Simulation summary

Ga2Ir2NiCoTi2 (space group P-4m2) by DFT-r2SCAN → 3d-projected local density of states at the Fermi level per eV per titanium atom 0.57, 3d-projected local density of states at the Fermi level per eV per cobalt atom 0.30, 3d-projected local density of states at the Fermi level per eV per nickel atom 0.82, 5d-projected local density of states at the Fermi level per eV per iridium atom 0.33, 4s-projected local density of states at the Fermi level per eV per gallium atom 0.029, 4p-projected local density of states at the Fermi level per eV per gallium atom 0.25
ZnBeSi2As4 (space group I-4) by DFT-r2SCAN → G 55.6 GPa, Young's modulus 135 GPa, transverse contraction ratio 0.22, calculated density 4.43 g cm⁻³, bulk modulus B 80.2 GPa, A^U 0.38
In2PtPd3 (space group Cmmm) by DFT-r2SCAN → interband ε_2 averaged over 800–2500 nm 37
IrLi2NaCl8 (space group P-1) by DFT-HSE06 → theoretical E_g 0.6 eV
Y2Rh3GaSi4 (space group P-4m2) by DFT-r2SCAN → stiffness matrix element C11 207 GPa, stiffness matrix element C12 104 GPa, stiffness matrix element C13 125 GPa, stiffness matrix element C33 231 GPa, stiffness matrix element C44 53.6 GPa, stiffness matrix element C66 24.2 GPa
FeMo5Ta6 (space group Immm) by DFT-r2SCAN (remark: metallic, and in good metals electrons carry most of the heat) → K/G 2.49, longitudinal sound velocity 5.03 km s⁻¹, sound velocity v_T (shear mode) 2.57 km s⁻¹, mean acoustic wave velocity 2.88 km s⁻¹, Debye temperature 339 K, glass limit of κ_lat 0.88 W/(m·K)
Al11O15N (space group P1) by DFT-r2SCAN → stiffness matrix element C24 -0.8 GPa, stiffness matrix element C25 -1.4 GPa, stiffness matrix element C26 0.1 GPa, stiffness matrix element C34 2.4 GPa, stiffness matrix element C35 16.4 GPa, stiffness matrix element C36 -2.6 GPa
Mn3V5 (space group P4/mmm) by DFT-r2SCAN → 3d-projected local density of states at the Fermi level per eV per vanadium atom 0.50, 3d-projected local density of states at the Fermi level per eV per manganese atom 0.29
Na2IrO6H6 (space group P-1) by r²SCAN+rVV10 → maximum spin moment within an atomic sphere 0.50 μ_B
PtNp (space group Cmcm) by DFT-r2SCAN → mean atoms-in-molecules (AIM) charge on Np 1.46 e, mean atoms-in-molecules (AIM) charge on Pt -1.46 e
CrAgTl2S4 (space group C2/c) by r²SCAN+rVV10 → average QTAIM atomic volume of Tl 28.6 Å³, average QTAIM atomic volume of Ag 20.5 Å³, average QTAIM atomic volume of Cr 9.6 Å³, average QTAIM atomic volume of S 27.2 Å³
RhF3 (space group Cmc21) by DFT-r2SCAN → E above hull 91 meV atom⁻¹, E_coh 3.74 eV/atom, calculated density 5.01 g cm⁻³